Calculated properties

LiYI4 [C2/m] was studied in r²SCAN+rVV10, where its hole density of states mass equals 3.1 m_e, its effective density of valence states at 300 K equals 1.4e+20 per cm³ and its distance to the next valence band equals 0.03 eV.
GaSe$_2$ [P1] was studied in r²SCAN+rVV10, where its hole density of states mass equals 8.8 m_e, its effective density of valence states at 300 K equals 6.5e+20 per cm³ and its distance to the next valence band equals 0.32 eV.
Within r²SCAN+rVV10, C$_6$H$_{12}$Cl$_4$Hg$_2$N$_4$ [Fddd] is found to have a hole density of states mass of 10 m_e, an effective density of valence states at 300 K of 8.1e+20 per cm³ and a distance to the next valence band of 0.00 eV.
Within r²SCAN+rVV10, NaOsOCl4 [C2/m] is found to have a hole density of states mass of 4.7 m_e, an effective density of valence states at 300 K of 2.6e+20 per cm³ and a distance to the next valence band of its spin of 0.02 eV.
C14H14CdN6O3S2 [C2/c] was studied in r²SCAN+rVV10, where its hole density of states mass equals 13 m_e, its effective density of valence states at 300 K equals 1.2e+21 per cm³ and its distance to the next valence band equals 0.00 eV.
Within HSE06, Cu$_2$CaBa$_2$Tl$_2$O$_8$ [I4/mmm] is found to have a hole density of states mass of 2.9 m_e and an effective density of valence states at 300 K of 1.2e+20 per cm³.
C$_8$H$_8$Ag$_2$N$_6$O$_{11}$Zn [P$\bar{1}$] was studied in r²SCAN+rVV10, where its hole density of states mass equals 11 m_e, its effective density of valence states at 300 K equals 9.5e+20 per cm³ and its distance to the next valence band equals 0.00 eV.
Within r²SCAN+rVV10, SrAs$_2$O$_4$ [C2/m] is found to have a hole density of states mass of 7.9 m_e, an effective density of valence states at 300 K of 5.6e+20 per cm³ and a distance to the next valence band of 0.00 eV.